Simulation summary

compound, case, method, remark, result
one Se atom on a suspended h-BN monolayer with a V_B whose 3 rim atoms are O-substituted, permeation TS, HSE06-D3(BJ) on r2SCAN+rVV10 geometries, bonds of the sheet break open, calculated Γ-point band gap (71-atom sheet supercell) 3.63 eV
one H2 molecule on free-standing monolayer 1H-MoSe2 with a vacancy of one Mo and three of its Se neighbours (cut from the upper face), "physisorption minimum, upper side of the sheet", HSE06-D3(BJ) on r2SCAN+rVV10 geometries, "the defect has reconstructed, with an atom moved to another site; the molecule can also react with the sheet", calculated Γ-point band gap (77-atom sheet supercell) 1.30 eV